AlN(10-10) + 13.0 F/nm² (adsorbed on the bare surface), removal of one surface atom as AlF3(g), 0.93 nm² supercell | HSE06//r2SCAN+rVV10 (remark: not checked against measurements; a rebuilt layer, which a real surface needn't reach; an upper bound; not fully relaxed) | removal energy (at the easiest site found, with any ligands taken from the surface) 2.59 eV
gas-phase dissociative ionization e⁻ + AlH2(OMe) → AlH(OMe)⁺ + H + 2 e⁻ | r2SCAN-D4//ωB97X-D3(BJ) (remark: not checked against measurements) | thermochemical threshold energy at 0 K 10.40 eV
the gas-phase dissociative ionization e⁻ + Si(allyl)Cl3 → SiCl3 + allyl⁺ + 2 e⁻ | r2SCAN-D4//ωB97X-D3(BJ) (remark: not checked against measurements) | thermochemical threshold energy at 0 K 11.20 eV
amorphous SiO2 with 4.1 OH groups/nm², C atom (in C4H12N, which has no bond to the surface; bonded to 2 H, N and C; one of 2 alike) of reacted HNEt2 (turned into C4H12N (with H from the slab, with no bond to the surface)), coverage 0.69 × 10¹⁴ cm⁻² | r2SCAN+rVV10 (remark: one small patch, and a learned potential made the glass; the surface is metastable, as it has a lower form; other products may be lower) | bond length C-H 1.09 Å | bond length C-N 1.49 Å | bond length C-C 1.51 Å | height above the adsorbate-free surface's top heavy atom -0.6 Å